[HSE06 on r2SCAN geometries] low-density amorphous InGaZnO4 (5.24 g/cm³), O atom (bonded to 1 In, 1 Ga and 1 Zn; 3.27 Å from the defect) at interstitial H (charge +1; as a hydroxyl; nearest metals Ga at 2.4 Å, Zn at 2.7 Å, Zn at 2.9 Å, Zn at 2.9 Å and Ga at 3.1 Å) (remark: such values missed their lab check; a learned potential made the glass): ¹⁷O quadrupole coupling C_Q (eQV_zz/h) = 5.24 MHz